Calculated properties

| compound | space group | functional | bulk modulus [GPa] |
|---|---|---|---|
| Cd2BN2Cl | C2/c | PBEsol0 | 68 |
| EuSnSeTe | R-3m | r²SCAN | 44 |
| MgZrAuAg | F-43m | r²SCAN | 115 |
| NiP2 | Pnnm | GGA-PBEsol | 159 |
| TaNiAs | P63/mmc | PET-OMat-S (machine-learned potential) | 185 |
| TiNbRu4Rh2Al4 | C2/m | GGA-PBEsol | 227 |
| La7GaO12 | P1 | SevenNet-l3i5 (machine-learned potential) | 90 |
| YLa | P-3m1 | HSE | 31 |